DFT results

orthorhombic LiIr$_{3}$ intermetallic [Imm2] | GGA-PBEsol (remark: not checked against measurements) | product ρλ of resistivity and mean free path (constant mean free path, along a) 5.51 ×10⁻¹⁶ Ω m² | product ρλ of resistivity and mean free path (constant mean free path, along b) 10.7 ×10⁻¹⁶ Ω m² | product ρλ of resistivity and mean free path (constant mean free path, along c) 8.54 ×10⁻¹⁶ Ω m² | product ρλ of resistivity and mean free path (constant mean free path, averaged over directions) 7.65 ×10⁻¹⁶ Ω m²
HfOsGe [P-62m] | TASK (remark: not checked against measurements; the lattice has imaginary phonons at 295 K in one or more functionals) | product ρλ of resistivity and mean free path (constant mean free path, along a) 40.0 ×10⁻¹⁶ Ω m² | product ρλ of resistivity and mean free path (constant mean free path, along c) 7.37 ×10⁻¹⁶ Ω m² | product ρλ of resistivity and mean free path (constant mean free path, averaged over directions) 16.1 ×10⁻¹⁶ Ω m²
hexagonal HfOsP (hafnium osmium phosphide) [P-62m] | HSE (remark: not checked against measurements; the lattice has imaginary phonons at 295 K in one or more functionals) | product ρλ of resistivity and mean free path (constant mean free path, along a) 28.4 ×10⁻¹⁶ Ω m² | product ρλ of resistivity and mean free path (constant mean free path, along c) 10.0 ×10⁻¹⁶ Ω m² | product ρλ of resistivity and mean free path (constant mean free path, averaged over directions) 17.6 ×10⁻¹⁶ Ω m²